Q: What does PBEsol give for LiPbTeF in P4/nmm?
A: The modulus of rigidity (Hill average) is 21.14 GPa, the VRH-averaged elastic modulus E is 55.10 GPa, the stiffness matrix element C11 is 82.09 GPa, the stiffness matrix element C12 is 31.95 GPa and the stiffness matrix element C13 is 35.07 GPa.

Task: estimate the PBEsol result for NaLi2Rh3Se6 in No. 148.
Answer: modulus of rigidity (Hill average) 31.56 GPa, VRH-averaged elastic modulus E 80.73 GPa, stiffness matrix element C11 134.8 GPa, stiffness matrix element C12 49.31 GPa and stiffness matrix element C13 37.92 GPa

Task: estimate the PBEsol result for Ru3RhNiAl5 in No. 99.
Answer: modulus of rigidity (Hill average) 111.2 GPa, VRH-averaged elastic modulus E 282.8 GPa, stiffness matrix element C11 324.7 GPa, stiffness matrix element C12 152.0 GPa, stiffness matrix element C13 140.2 GPa and stiffness matrix element C33 347.1 GPa

Q: What does PBEsol give for TlInF6 in No. 148 (on the lattice of BiInF6)?
A: The modulus of rigidity (Hill average) is 17.05 GPa, the VRH-averaged elastic modulus E is 34.55 GPa, the stiffness matrix element C11 is 30.00 GPa, the stiffness matrix element C12 is -11.46 GPa and the stiffness matrix element C13 is 11.55 GPa.

Task: estimate the SevenNet-0+D3(BJ) (machine-learned potential) result for In4Al2P5As in No. 156.
Answer: modulus of rigidity (Hill average) 26.52 GPa, VRH-averaged elastic modulus E 70.61 GPa, stiffness matrix element C11 108.3 GPa, stiffness matrix element C12 52.34 GPa, stiffness matrix element C13 47.67 GPa and stiffness matrix element C33 115.5 GPa

Task: estimate the PET-OMat-S (machine-learned potential) result for KMnAs in No. 129 (at 4.5 GPa) (remark: doubtful: it relaxed to a cell whose proportions differ from the given one's by over 8%).
Answer: modulus of rigidity (Hill average) 21.78 GPa, VRH-averaged elastic modulus E 56.97 GPa, stiffness matrix element C11 93.08 GPa, stiffness matrix element C12 31.56 GPa, stiffness matrix element C13 36.58 GPa and stiffness matrix element C33 58.76 GPa

Task: estimate the PBEsol result for CuInBr4 in No. 82.
Answer: modulus of rigidity (Hill average) 5.45 GPa, VRH-averaged elastic modulus E 13.25 GPa, stiffness matrix element C11 10.94 GPa, stiffness matrix element C12 3.07 GPa and stiffness matrix element C13 7.74 GPa

Q: What does SevenNet-0 (machine-learned potential) give for La2MnIr3As4 in P-4m2?
A: The modulus of rigidity (Hill average) is 16.98 GPa, the VRH-averaged elastic modulus E is 48.36 GPa, the stiffness matrix element C11 is 128.5 GPa, the stiffness matrix element C12 is 99.76 GPa, the stiffness matrix element C13 is 90.99 GPa and the stiffness matrix element C33 is 133.1 GPa.

Task: estimate the MACE-MPA-0 (machine-learned potential) result for Co7Ni3 in No. 12.
Answer: modulus of rigidity (Hill average) 115.3 GPa, VRH-averaged elastic modulus E 294.2 GPa, Poisson's ratio from the Hill-averaged bulk and shear moduli 0.276, longitudinal wave velocity of the polycrystalline aggregate 6.458 km s⁻¹, vt (polycrystal) 3.594 km s⁻¹ and elastic Debye temperature θD 536.6 K

Task: estimate the MACE-MPA-0 (machine-learned potential) result for Nb7Co in No. 200.
Answer: modulus of rigidity (Hill average) 40.53 GPa, VRH-averaged elastic modulus E 112.5 GPa, stiffness matrix element C11 254.2 GPa, stiffness matrix element C12 122.7 GPa, stiffness matrix element C44 29.01 GPa and Poisson's ratio from the Hill-averaged bulk and shear moduli 0.387

Q: What does SevenNet-l3i5 (machine-learned potential) give for Na2Cd2GeSn in No. 187?
A: The modulus of rigidity (Hill average) is 13.66 GPa, the VRH-averaged elastic modulus E is 35.96 GPa, the stiffness matrix element C11 is 70.29 GPa, the stiffness matrix element C12 is 37.23 GPa, the stiffness matrix element C13 is 18.52 GPa and the stiffness matrix element C33 is 34.19 GPa.

Task: estimate the PET-OMat-S (machine-learned potential) result for Nb2RuTi3 in P63/mmc.
Answer: modulus of rigidity (Hill average) 72.72 GPa, VRH-averaged elastic modulus E 189.3 GPa, stiffness matrix element C11 246.1 GPa, stiffness matrix element C12 87.31 GPa, stiffness matrix element C13 117.6 GPa and stiffness matrix element C33 311.5 GPa

Task: estimate the PET-MAD-S 1.6 (machine-learned potential) result for Bi3Te2S2 in No. 12 (remark: doubtful: it relaxed to a cell whose proportions differ from the given one's by over 8%).
Answer: modulus of rigidity (Hill average) 8.47 GPa, VRH-averaged elastic modulus E 23.01 GPa, Poisson's ratio from the Hill-averaged bulk and shear moduli 0.358, longitudinal wave velocity of the polycrystalline aggregate 2.393 km s⁻¹, vt (polycrystal) 1.127 km s⁻¹ and elastic Debye temperature θD 117.0 K

Q: What does PET-OMat-S (machine-learned potential) give for Ti4CoSe8 in C2/m?
A: The modulus of rigidity (Hill average) is 38.11 GPa, the VRH-averaged elastic modulus E is 91.84 GPa, the Poisson's ratio from the Hill-averaged bulk and shear moduli is 0.205, the longitudinal wave velocity of the polycrystalline aggregate is 4.274 km s⁻¹, the vt (polycrystal) is 2.604 km s⁻¹ and the elastic Debye temperature θD is 315.2 K.

Task: estimate the GFN1-xTB (tight binding) result for Pb3MgSe4 in No. 139.
Answer: modulus of rigidity (Hill average) 34.52 GPa, VRH-averaged elastic modulus E 90.82 GPa, stiffness matrix element C11 220.8 GPa, stiffness matrix element C12 -9.05 GPa, stiffness matrix element C13 37.15 GPa and stiffness matrix element C33 166.6 GPa

Task: estimate the LDA result for Ba2CdSeO6 in No. 225.
Answer: modulus of rigidity (Hill average) 75.19 GPa, VRH-averaged elastic modulus E 189.9 GPa, stiffness matrix element C11 242.4 GPa, stiffness matrix element C12 78.98 GPa, stiffness matrix element C44 71.14 GPa and Poisson's ratio from the Hill-averaged bulk and shear moduli 0.263